Computed values

Crystal & Space group & Case & Theory & Remark & Surface energy [J/m²] \\
\hline
orthorhombic LaNiGa$_{2}$(100) surface & Cmmm & slab thickness = 10.7 Å & DFT-r2SCAN & doubtful: it includes the strain energy of another functional's geometry & 1.32 \\